Within HSE06 hybrid DFT, KAuCl₄ (001) in #14 (6.0 Å film) is found to have an electron affinity of 4.8 eV.
Within HSE06 hybrid DFT, a 2D form of SiSbSe<sub>3</sub> is found to have an electron affinity of 4.1 eV.
Within r2SCAN meta-GGA, the (001) surface plane of Ca<sub>2</sub>GeS<sub>4</sub> in Fddd (thickness t = 11.3 Å) is found to have an electron affinity of 3.8 eV.
Within rev-vdW-DF2, a 2D form of BiSF in P3m1 (1-layer-thick film) (remark: doubtful) is found to have an electron affinity of 5.2 eV.
A sheet of In2ZrI6 in R-3 (3 layers) was studied in r2SCAN+rVV10, where its electron affinity equals 4.2 eV.
The (100) surface of K2NaNbSe4 in I-42m (8.0 Å film) was studied in TASK (remark: doubtful: the cells may differ in a second way, such as a distortion that only some of them made, so their differences needn't come from the stated change), where its electron affinity equals 3.3 eV.
Within rVV10, a 2D form of MoSnPtS<sub>6</sub> in P312 (2-layer stack) is found to have an electron affinity of 5.6 eV.
Within HSEsol, the (110) surface plane of NiY<sub>2</sub>F<sub>8</sub> in C2/m (thickness t = 11.0 Å) is found to have an electron affinity of 1.8 eV.